Computed values

With r²SCAN, we obtain for an H atom (neighbours Zn at 1.65 Å (which has 4 O), In at 1.88 Å (5 O); nearest O at 2.69 and 2.76 Å) at interstitial H (charge -1; as H on metal; nearest metals Zn at 1.6 Å, In at 1.9 Å, Zn at 2.9 Å, In at 3.1 Å and Ga at 3.2 Å) in a-InGaZnO4 (cooling rate 270 K/ps) (remark: such values missed their lab check, which had only other elements; a learned potential made the glass; usually not the lowest form at this charge) a ²H C_Q of 0.083 MHz and an electric field gradient asymmetry parameter of 0.04.